First-principles data

4H-SiC, C(Si)-P(Si) complex, both defects at cubic (k) sites of the Si sublattice, net magnetic moment 1 μB when the charge is 0 and 0 μB when it is -1; HISS (remark: one charge is never the lowest (negative U); such values missed their lab check); PL FWHM (0 K, hole capture, initial charge -1): 0.67 eV